Calculated properties

Calculations on the product complex of the gas-phase ligand exchange Cu(dmap)2 + SiH2I2 → Cu(dmap)I + SiH2IOCH(CH2N(CH3)2)(CH3) (doublet; dmap: 1-dimethylamino-2-propoxide) with ωB97X-D3(BJ) yield a S − ΣS(free reactants) at 298 K, 1 bar of -194.5 J/(mol K), a Hirshfeld charge of the first reactant fragment of 0.28 e and an α minus β electron population on the first reactant's atoms of 0.92. With ωB97X-D3(BJ), we obtain for the reactant complex of the gas-phase oxidative addition Ir(Me-amd)(CO)2 + CH3OH → IrH(Me-amd)(CH3O)(CO)2 (singlet; Me-amd: N,N'-dimethylacetamidinate) a S − ΣS(free reactants) at 298 K, 1 bar of -142.3 J/(mol K) and a Hirshfeld charge of the first reactant fragment of 0.05 e. With ωB97X-D3(BJ), we obtain for the gas-phase adduct of RuCl2(CO)3 with HI preceding protonolysis to RuClI(CO)3 and HCl (singlet state) a S − ΣS(free reactants) at 298 K, 1 bar of -136.3 J/(mol K) and a Hirshfeld charge of the first reactant fragment of -0.25 e. With ωB97X-D3(BJ), we obtain for the product complex of the gas-phase protolysis Al(CH3CH(CH3)O)(CH3)2 + CH3OH → Al(CH3O)(CH3)2 + CH3CH(CH3)OH (singlet state) a S − ΣS(free reactants) at 298 K, 1 bar of -173.9 J/(mol K) and a Hirshfeld charge of the first reactant fragment of 0.10 e.